Computed values

| Compound | Space group | Functional | Remark | Magnetic moment [μB per atom] | experiment |
|---|---|---|---|---|---|
| RbNa₇Co₂O₆ | C2/m | r²SCAN+U | - | 0.00 | - |
| Na17Fe5O16 | Cm | r²SCAN+U | the magnetic order is undecided | 0.13 | - |
| BaCaTi₂O₆ | Amm2 | r²SCAN | - | 0.00 | - |
| ZrTa₃B₄ | Pmm2 | r²SCAN | - | 0.00 | - |
| MnBO3 | C2/c | r²SCAN+U | - | 0.80 | - |
| CuMnGaS₃ | Cm | r²SCAN | - | 0.00 | - |
| Pt₅Cu₂Sn | Pbam | r²SCAN | - | 0.00 | - |
| ordered Hf₁.₅Ti₀.₅N | C2/m | r²SCAN | the magnetic order is undecided | 0.00 | - |
| Mg₃AlSbO₇ | I4mm | r²SCAN | - | 0.00 | - |
| layered lithium cobalt dioxide | R3̄m | r²SCAN+rVV10 | - | 0.00 | - |
| Ruddlesden-Popper distrontium titanate | - | HSE | - | 0.00 | - |
| MnTaO₄ | P2₁/c | r²SCAN | - | 0.00 | - |
| θ-Fe₄Al₁₃ | - | r²SCAN | the magnetic order is undecided | 0.00 | - |
| HfSeS | P3m1 | r²SCAN+D4 | - | 0.00 | - |
| aluminum orthotantalate | C2/m | r²SCAN | - | 0.00 | - |
| FeZn7 | Fm-3m | r²SCAN | - | 0.31 | - |
| FeAlO₃ | R3̄ | r²SCAN+U | - | 0.00 | FeAlO3 (orthorhombic, Pna21): saturation moment per atom 0.08 μB (powder, approximate, spontaneous magnetization per Fe) |
| Li2In2GeS6 | Cc | r²SCAN+rVV10 | - | 0.00 | - |
| CuFeO₃ | C2/m | r²SCAN+U | - | 0.00 | - |
| CsCuHfTe3 | P21/m | r²SCAN | - | 0.00 | - |
| Sc10In3Te3 | P-62m | r²SCAN+rVV10 | - | 0.00 | - |
| Hf2CdN | P63/mmc | r²SCAN | - | 0.00 | - |
| TlNi3O6 | Cmcm | r²SCAN | - | 0.00 | - |
| Ca₂Ge₃O₈ | C2/m | HSE | - | 0.00 | - |
| SrCa2Ir | Pnma | r²SCAN | - | 0.00 | - |
| SrPdTeO6 | P312 | r²SCAN+rVV10 | - | 0.00 | - |
| Y2Al3 | Fdd2 | r²SCAN | - | 0.04 | - |
| Pt₂Cu₅ | C2/m | r²SCAN | - | 0.00 | - |
| ordered Ga₀.₅Al₀.₅Cl₂ | P2₁/c | HSE | - | 0.00 | - |
| chromium(II) orthophosphate | P2₁/c | r²SCAN+U | - | 0.00 | - |
| Cd₃TeSe₂ | P3m1 | r²SCAN+rVV10 | - | 0.00 | - |
| LiNbO3-type zinc metagermanate | R3c | HSE | - | 0.00 | - |